Calculated properties

HSE06 predicts that Se on C's site in 4H-SiC in P63mc (in its lowest form at each charge) (remark: its two charges lie on unlike sites or axes; not checked against measurements) has an E(1+/2+) - E_VBM of 2.47 eV, a pressure dependence of the (+2/+1) level above E_V, d(E_T − E_V)/dP of 5 meV/GPa and a shift per unit pressure of the (+2/+1) trap depth measured from the conduction band edge, E_C − E_T of -3 meV/GPa.

transition-state theory on HSE06-D3(BJ)//r2SCAN+rVV10 with a ωB97M-V cluster correction gives the etch step H2O2(g) → H2O (near the surface, with no covalent bond to it) + O (on the site's own Si and its neighbour Si), with the surface's Si-Si (the named bond) parted (the first reaction of H2O2 near the Si-Si chain bond of (*Si)(*SiH)SiF2; once the site has reacted with 1 HF) on (110)-oriented silicon in which every top surface atom carries one H atom (1.25 nm² cell) (remark: r2SCAN+rVV10 missed its lab check on barriers; another bond may react more easily) a log10 of the rate of passage through the TS in s⁻¹ per free site from the gas-phase reactant at 1 Torr and 25 °C of -7.5, a log10 of the rate of passage through the TS in s⁻¹ per free site from the gas-phase reactant at 1 Torr and 250 °C of -3.6, a log10 of the rate of passage through the TS in s⁻¹ per free site from the gas-phase reactant at 1 Torr and 600 °C of -1.3, a common logarithm of the rate coefficient in s⁻¹ for crossing the barrier from the adsorbed state at 25 °C of -1.8, a common logarithm of the rate coefficient in s⁻¹ for crossing the barrier from the adsorbed state at 250 °C of 3.9 and a common logarithm of the rate coefficient in s⁻¹ for crossing the barrier from the adsorbed state at 600 °C of 6.9.

ωB97M-V//ωB97X-D3(BJ) predicts that gaseous TaEtCl⁻ (triplet, anion of: chloro(ethyl)tantalum) (remark: the singlet is spin-contaminated, so the true gap is probably about twice this; a ground state's spin is unsure) has a singlet energy relative to the triplet (without ZPE) of 0.22 eV.

r2SCAN+rVV10 predicts that Y-Ta co-doped Pbcn HfO2 (12.5 cat.% Y, 12.5 cat.% Ta) (stress-free, one quasi-random Hf24Y4Ta4O64 cell) has a Bader charge of Y (average) of 2.26 e, a Bader charge of Hf (average) of 2.74 e, a Bader charge of Ta (average) of 3.05 e and a Bader charge of O (average) of -1.36 e.